compound & symmetry & theory & result & experiment \\
\hline
bismuth niobate & #9 & GGA-PBE & theoretical density 6.93 g/cm³; E_compound − E_competing phases 13 meV per atom; E_coh 5.77 eV atom⁻¹ & BiNbO4 (phase not stated): density 7.297 g/cm³ (from XRD lattice parameters) \\
MgCdFe4O8 & F-43m & r2SCAN+U & theoretical density 5.08 g/cm³; E_compound − E_competing phases 37 meV per atom & - \\
Zr3W & Pm-3n & GGA-PBE & theoretical density 9.17 g/cm³; E_compound − E_competing phases 271 meV per atom; E_coh 6.53 eV atom⁻¹; D(E_F) 1.49 per eV per atom & - \\
Nb2ReAu2 & #139 & r²SCAN & theoretical density 15.07 g/cm³; E_coh 5.61 eV atom⁻¹; D(E_F) 0.39 per eV per atom & - \\
RbNiSnO4 & P21/m & r²SCAN & theoretical density 5.09 g/cm³; E_compound − E_competing phases 38 meV per atom; E_coh 4.41 eV atom⁻¹ & - \\
RbTlO2 & #166 & r²SCAN & theoretical density 7.95 g/cm³; E_compound − E_competing phases -65 meV per atom; E_coh 3.25 eV atom⁻¹ & - \\
W4O11Cl2 & #156 & r²SCAN & theoretical density 4.78 g/cm³; E_coh 6.00 eV atom⁻¹ & - \\
NbV2Al & Fm-3m & r²SCAN & theoretical density 5.94 g/cm³; E_coh 5.18 eV atom⁻¹ & - \\